Calculated properties

LDA predicts that the Vac_Si⁰ defect (site 5 of 6) in CSi3 (P3m1, trigonal) (under -0.5% of biaxial strain in the (0001) plane, 32-atom cell) (remark: doubtful) has a density of states N(E) averaged over approximately EF ± 0.4 eV of 0.199 states/eV per atom.

PBE predicts that Ta4NbWC2N4 (Imm2) has a density of states N(E) averaged over approximately EF ± 0.4 eV of 0.149 states/eV per atom and a mixing enthalpy with respect to Amm2 Ta2NbCN2 and Amm2 Ta2WCN2 of -16.16 meV per atom.